Computed values

r²SCAN+U gives MgFeV(P2O7)2 (P1) a shortest P–O bond length of 1.49 Å, a shortest Fe–O bond length of 1.89 Å, a shortest V–O bond length of 1.94 Å and a shortest Mg–O bond length of 1.97 Å.
DFT-r2SCAN predicts that FeTa4S8 (P63/mmc) has a shortest Ta–S bond length of 2.44 Å and a shortest Fe–S bond length of 2.46 Å.
DFT-r2SCAN gives Hf2TiPt4Sb4 (I-42m) a shortest Ti–Pt bond length of 2.59 Å, a shortest Pt–Sb bond length of 2.69 Å and a shortest Hf–Pt bond length of 2.70 Å.
DFT-r2SCAN gives Pt1 Sr1 Zn1 (P63/mmc) a shortest Pt–Zn bond length of 2.52 Å and a shortest Sr–Pt bond length of 3.30 Å.
DFT-r2SCAN predicts that Pd1 Pt4 Zr1 (Cmcm) has a shortest Zr–Pd bond length of 2.78 Å and a nearest-neighbour Pt–Pt distance of 2.79 Å.
DFT-r2SCAN predicts that Mg2ZrTa3N6 (C2/m) has a shortest Ta–N bond length of 2.10 Å, a shortest Mg–N bond length of 2.17 Å and a shortest Zr–N bond length of 2.23 Å.
DFT-r2SCAN predicts that Al2 S4 Sr1 (I422) has a shortest Al–S bond length of 2.26 Å and a shortest Sr–S bond length of 3.17 Å.
DFT-r2SCAN predicts that Fe8 Nb1 Ta3 (R3m) has a nearest-neighbour Fe–Fe distance of 2.42 Å, a shortest Ta–Fe bond length of 2.83 Å and a shortest Nb–Fe bond length of 2.85 Å.
DFT-r2SCAN gives B2 Eu1 K3 O6 (Pnnm) a shortest B–O bond length of 1.38 Å, a shortest Eu–O bond length of 2.31 Å and a shortest K–O bond length of 2.74 Å.
DFT-r2SCAN predicts that TaNb2W5 (I4/mmm) has a shortest Ta–W bond length of 2.77 Å, a nearest-neighbour W–W distance of 2.77 Å and a shortest Nb–W bond length of 2.79 Å.
DFT-r2SCAN gives Ca1 Ga2 Ir1 Rh1 (P4/nmm) a shortest Ir–Ga bond length of 2.46 Å, a shortest Rh–Ga bond length of 2.46 Å and a shortest Ca–Rh bond length of 3.21 Å.
r²SCAN+rVV10 predicts that Cu1 Gd1 Ra1 Se3 (Cmcm) has a shortest Cu–Se bond length of 2.46 Å, a shortest Gd–Se bond length of 2.83 Å and a shortest Ra–Se bond length of 3.32 Å.
DFT-r2SCAN gives Cs3 H18 N9 Y2 (R-3c) a shortest N–H bond length of 1.01 Å, a shortest Y–N bond length of 2.32 Å and a shortest Cs–N bond length of 3.34 Å.
DFT-r2SCAN predicts that Al6 Hf2 Sc1 (P6/mmm) has a nearest-neighbour Al–Al distance of 2.55 Å, a shortest Hf–Al bond length of 2.99 Å and a shortest Sc–Al bond length of 2.99 Å.
DFT-r2SCAN predicts that Ca6 O8 Pu1 (Fm-3m) has a shortest Pu–O bond length of 2.21 Å and a shortest Ca–O bond length of 2.41 Å.
DFT-r2SCAN predicts that Ga8 Ho3 Rh3 (Immm) has a nearest-neighbour Ga–Ga distance of 2.52 Å, a shortest Rh–Ga bond length of 2.53 Å, a shortest Ho–Rh bond length of 2.94 Å and a shortest Ho–Ga bond length of 3.01 Å.
r²SCAN+rVV10 gives Al1 Sn1 Te3 Tl1 (Cmcm) a shortest Al–Te bond length of 2.60 Å, a shortest Sn–Te bond length of 3.13 Å and a shortest Tl–Te bond length of 3.48 Å.
DFT-r2SCAN predicts that Ag1 Pa1 S4 Sc1 (Imma) has a shortest Ag–S bond length of 2.56 Å, a shortest Sc–S bond length of 2.60 Å and a shortest Pa–S bond length of 2.72 Å.
DFT-r2SCAN gives Cu1 F6 Np1 (P-1) a shortest Cu–F bond length of 1.92 Å and a shortest Np–F bond length of 2.12 Å.
DFT-r2SCAN predicts that Ag1 Au2 Y1 (Pmmn) has a shortest Ag–Au bond length of 2.90 Å and a shortest Y–Au bond length of 2.98 Å.
r²SCAN+U predicts that Am1 Ba2 Cu2 O7 Tl1 (Pmm2) has a shortest Cu–O bond length of 1.95 Å, a shortest Tl–O bond length of 2.11 Å, a shortest Am–O bond length of 2.44 Å and a shortest Ba–O bond length of 2.63 Å.
DFT-r2SCAN gives Ag1 Sn1 Zn4 (F-43m) a nearest-neighbour Zn–Zn distance of 2.60 Å, a shortest Ag–Zn bond length of 3.07 Å and a shortest Zn–Sn bond length of 3.07 Å.
r²SCAN+U predicts that Ca2 Ir1 Mn1 O6 (P21/c) has a shortest Ir–O bond length of 1.92 Å, a shortest Mn–O bond length of 1.93 Å and a shortest Ca–O bond length of 2.30 Å.
DFT-r2SCAN predicts that mu-Nb7Co6 has a nearest-neighbour Co–Co distance of 2.42 Å, a shortest Nb–Co bond length of 2.53 Å and a nearest-neighbour Nb–Nb distance of 2.59 Å.